Computed values

Si, hydrogen–carbon complex (H_{i}–C_{Si}), charge 0, spin 1/2, about C3v symmetry, nucleus: Si with 4 Si at 2.31 to 2.35 Å, 2.31 Å from the atom with the most spin, mean of 3 alike by r2SCAN on HSE06 geometries (remark: the isotropic part lacks core polarization) -> isotropic hyperfine constant a(²⁹Si) 11.8 MHz, b(²⁹Si) (A∥ = a + 2b) 1.06 MHz